Simulation summary

r²SCAN run on ScMo2O6 in P42/mnm, (211) surface finished: surface energy = 1.14 J/m2
r²SCAN run on Sr4FeO6 (11-20) surface in R-3c finished: surface energy = 0.76 J/m2
r2SCAN+rVV10 run on Li2SnSe3 (110) surface in Cc finished: surface energy = 0.44 J/m2
r²SCAN run on Ta4MoC4 in I4/m, (310) surface finished: surface energy = 2.09 J/m2
PBEsol run on Ag2Au3Zn3 in P4mm, (104) surface finished: surface energy = 1.00 J/m2
r²SCAN run on Rb4NaTa5O15 (10-5) surface in Pm finished: surface energy = 0.75 J/m2
r²SCAN run on Bi2MgO5 (101) surface in Pbca finished: surface energy = 0.82 J/m2
r²SCAN run on calcium magnesium orthosilicate olivine (100) surface finished: surface energy = 1.17 J/m2